DFT results

compound  symmetry  system  method  remark  result
Na2Mn2PAs  P4mm, no. 99  AFM, alternating (110) planes  AM05  -  D(E) averaged from about 0.4 eV below to about 0.4 eV above EF 0.832 states/eV per atom; largest local spin magnetic moment μ_spin 2.135 Bohr magnetons
Au3Pd5Sn8  Pm, no. 6  in the Au3Cu5Sn8 lattice  r2SCAN+SOC  -  D(E) averaged from about 0.4 eV below to about 0.4 eV above EF 0.390 states/eV per atom
Ag5InSbO6  P312, no. 149  -  LAK  -  D(E) averaged from about 0.4 eV below to about 0.4 eV above EF 0.137 states/eV per atom
NbMo2WSe8  Pmm2  +1.5% biaxial strain in the (010) plane, other dimensions held  rVV10  -  D(E) averaged from about 0.4 eV below to about 0.4 eV above EF 0.366 states/eV per atom; strain energy 5.878 meV/atom; mean in-plane stress (negative in compression) 2.768 GPa
NbTiMo2Si8  Pm  -  DFT-PBEsol  -  D(E) averaged from about 0.4 eV below to about 0.4 eV above EF 0.485 states/eV per atom
FeCo3S8  R-3, no. 148  +1% (0001) biaxial strain  DFT-PBE  -  D(E) averaged from about 0.4 eV below to about 0.4 eV above EF 0.448 states/eV per atom; DOS spin polarization near EF 57.07 %; largest local spin magnetic moment μ_spin 0.863 Bohr magnetons; strain energy 2.043 meV/atom; mean in-plane stress (negative in compression) 2.481 GPa
TiRu2NbO8  Cmmm, no. 65  -  optB88-vdW  -  D(E) averaged from about 0.4 eV below to about 0.4 eV above EF 0.524 states/eV per atom; DOS spin polarization near EF -22.13 %; largest local spin magnetic moment μ_spin 0.700 Bohr magnetons
Sn2S2TeSe  P3m1, no. 156  -  PBE+D3(BJ)  -  D(E) averaged from about 0.4 eV below to about 0.4 eV above EF 0.259 states/eV per atom
Rb4Au7Sn2  R-3m  -  DFT-PBE  -  D(E) averaged from about 0.4 eV below to about 0.4 eV above EF 0.263 states/eV per atom
Ge4S5TeSe2  Cm, no. 8  -  DFT (LDA)  -  D(E) averaged from about 0.4 eV below to about 0.4 eV above EF 0.294 states/eV per atom
TaMo3Se5Te3  Pm  -  revTPSS  doubtful: the average over energy may be far from the value at the Fermi level itself, and can even change the other way  D(E) averaged from about 0.4 eV below to about 0.4 eV above EF 0.312 states/eV per atom
YCu4Al8  I4/mmm, no. 139  (001) biaxial strain, ε∥ = +3%, ε⊥ = 0  DFT-r2SCAN  -  D(E) averaged from about 0.4 eV below to about 0.4 eV above EF 0.265 states/eV per atom
MgCuZn4O6  P3m1, no. 156  +3% (0001) biaxial strain  DFT-PBE  doubtful: the average over energy may be far from the value at the Fermi level itself, and can even change the other way  D(E) averaged from about 0.4 eV below to about 0.4 eV above EF 0.242 states/eV per atom
Cu3Se2Te  P3m1, no. 156  -1% (0001) biaxial strain  DFT-PBEsol  -  D(E) averaged from about 0.4 eV below to about 0.4 eV above EF 0.353 states/eV per atom; strain energy 1.872 meV/atom; mean in-plane stress (negative in compression) -1.406 GPa
InB2N3  R32, no. 155  -  rVV10  -  D(E) averaged from about 0.4 eV below to about 0.4 eV above EF 0.290 states/eV per atom
HfNb3O8  Immm, no. 71  (001) biaxial strain, ε∥ = -2.4%, ε⊥ = 0  DFT-PBEsol  -  D(E) averaged from about 0.4 eV below to about 0.4 eV above EF 0.472 states/eV per atom; strain energy 28.39 meV/atom; mean in-plane stress (negative in compression) -16.76 GPa
Co5Ag6Cu  P3m1, no. 156  -  DFT-PBE  -  D(E) averaged from about 0.4 eV below to about 0.4 eV above EF 0.768 states/eV per atom; DOS spin polarization near EF -61.05 %; largest local spin magnetic moment μ_spin 1.858 Bohr magnetons
TaNbW2  C2/m, no. 12  ordered C2/m structure with 44% unlike-atom pairs  DFT-PBE  -  D(E) averaged from about 0.4 eV below to about 0.4 eV above EF 0.719 states/eV per atom
RuTa2NbO8  Cmmm, no. 65  in the RuIr2NbO8 lattice  DFT-r2SCAN  -  D(E) averaged from about 0.4 eV below to about 0.4 eV above EF 0.286 states/eV per atom
SrV2C2  P4mm, no. 99  ferromagnetic  PW91  -  D(E) averaged from about 0.4 eV below to about 0.4 eV above EF 0.719 states/eV per atom; DOS spin polarization near EF -1.60 %; largest local spin magnetic moment μ_spin 0.126 Bohr magnetons
Ni9In3C  P4/mmm  -  vdW-DF-cx  -  D(E) averaged from about 0.4 eV below to about 0.4 eV above EF 0.782 states/eV per atom
GeSi9C2  Pm, no. 6  uniaxial strain ∥ [100]: +1%  PBE+D3  -  D(E) averaged from about 0.4 eV below to about 0.4 eV above EF 0.092 states/eV per atom
Ni5Cu3Sn4  P3m1, no. 156  -  DFT-PBEsol  -  D(E) averaged from about 0.4 eV below to about 0.4 eV above EF 0.396 states/eV per atom
HfZrTi4N6  C2, no. 5  -  rev-vdW-DF2  -  D(E) averaged from about 0.4 eV below to about 0.4 eV above EF 0.410 states/eV per atom
ZrHfGe2S8  Immm, no. 71  -  LDA+SOC  -  D(E) averaged from about 0.4 eV below to about 0.4 eV above EF 0.233 states/eV per atom
Ba2FeNbO6  P4/mmm  spins alternating (001) planes  DFT-r2SCAN  -  D(E) averaged from about 0.4 eV below to about 0.4 eV above EF 0.108 states/eV per atom; largest local spin magnetic moment μ_spin 4.030 Bohr magnetons
Al6NP3Sb2  P3m1  at 3 GPa  DFT-PBE  -  D(E) averaged from about 0.4 eV below to about 0.4 eV above EF 0.108 states/eV per atom
TiPdNi2Si8  Cmmm  -  DFT-PBE  -  D(E) averaged from about 0.4 eV below to about 0.4 eV above EF 0.426 states/eV per atom
Pb6C5Ge  P3m1, no. 156  -  r2SCAN+rVV10  -  D(E) averaged from about 0.4 eV below to about 0.4 eV above EF 0.159 states/eV per atom
TiMoS5  Pmn21, no. 31  external pressure of 3 GPa  GFN1-xTB (tight binding)  -  D(E) averaged from about 0.4 eV below to about 0.4 eV above EF 0.754 states/eV per atom
HfMoSi  Pnma, no. 62  +4.5% (001) biaxial strain  DFT-PBE  doubtful: the average over energy may be far from the value at the Fermi level itself, and can even change the other way  D(E) averaged from about 0.4 eV below to about 0.4 eV above EF 0.462 states/eV per atom
Fe2CoNi  P4mm, no. 99  ε = +4.5% along [110], all other strain components zero  DFT-PBEsol  -  D(E) averaged from about 0.4 eV below to about 0.4 eV above EF 1.049 states/eV per atom; DOS spin polarization near EF -67.00 %; largest local spin magnetic moment μ_spin 2.749 Bohr magnetons; strain energy 22.73 meV/atom; applied uniaxial stress (σ > 0 for tension) 14.19 GPa